{"compound": "TiN(001)/a-ZrO2/TiN(001) stack with 5.2 extra O atoms per nm²", "system": "mean line of the regular Zr atoms 3 to 5.5 Å from the metal in the amorphous ZrO2 in a stack", "method": "PBEsol on r2SCAN geometries", "remark": "one small model of the interface", "standard deviation of the site-resolved initial-state Zr 3d XPS shifts [eV]": 0.27}
{"compound": "amorphous Hf0.5Zr0.5O2/amorphous SiO2 heterostructure", "system": "mean line of the regular Zr atoms inside the amorphous Hf0.5Zr0.5O2 in a stack", "method": "PBEsol on HSE06 geometries", "remark": "one small model of the interface", "standard deviation of the site-resolved initial-state Zr 3d XPS shifts [eV]": 0.23}